## LaGaOS2 [Pbcm, no. 57], As_O, substitution level 1/8
DFT (LDA) results
total spin moment per cell: 1 μB
maximum local spin moment: 0.478 μB

## BaZrO3 [I4/mcm], C substituting for O (6-fold site), 16.7% C
LAK results
total spin moment per cell: 2 μB
maximum local spin moment: 0.755 μB

## SnTaNbO6 (tin tantalum niobium oxide) [Cm, no. 8], V_O (q = 0) (site 4 of 6), 27-atom supercell
DFT-PBEsol results
total spin moment per cell: 2 μB
maximum local spin moment: 0.618 μB

## SrPb3Te4 (strontium lead telluride) [Cmmm, no. 65], V_Sr (q = 0), 32-atom supercell
DFT-PBEsol results
remark: doubtful
total spin moment per cell: 0.196 μB
maximum local spin moment: 0.029 μB